Calculated properties

r2SCAN meta-GGA predicts that Al at the coincidence interface of Cu(111) with Al-terminated wurtzite AlN(0001) (substituting on the most open Cu site, one solute atom per 0.72 nm², matched at 13:9 surface cells, rotated by 13.9°, AlN strained by -2.2% and -2.2%) (remark: not checked against measurements; an idealized interface, with no sites tried inside the AlN) has a segregation energy from a substitutional site in bulk Cu (negative if bound) of 0.12 eV.
DFT (PBEsol) gives F at the Cu/TaN coincidence phase boundary, (111) plane of Cu against the Ta-terminated (0001) plane of WC-type TaN (one impurity atom per 0.66 nm², near-coincidence match of 4:3 surface cells, in-plane rotation 30°, misfit accommodated by straining TaN -0.6% and -0.6%) (remark: not checked against measurements; an idealized interface, with no sites tried inside the TaN; the two sides sheared, so it depends on the coverage) a segregation energy from a substitutional site in bulk Cu (negative if bound) (most stable site) of -0.79 eV.
r2SCAN meta-GGA gives sigma-5 (310)[001] symmetric tilt grain boundary in fcc Cu with Mg impurity (on a Cu site at a distance of 2.1 Å from the grain boundary plane, 1 solute atom per 0.81 nm² of boundary) (remark: this method missed its lab check) a segregation energy from a substitutional site in bulk Cu (negative if bound) of -0.16 eV.
DFT (PBEsol) gives Al at the Cu(111)/C-terminated 3C-SiC(-1-1-1) coincidence interface (one impurity atom per 0.72 nm², near-coincidence match of 13:9 surface cells, in-plane rotation 13.9°, misfit accommodated by straining SiC -1.4% and -1.4%) (remark: not checked against measurements; an idealized interface, with no sites tried inside the SiC) a segregation energy from a substitutional site in bulk Cu (negative if bound) (most stable site) of -0.33 eV.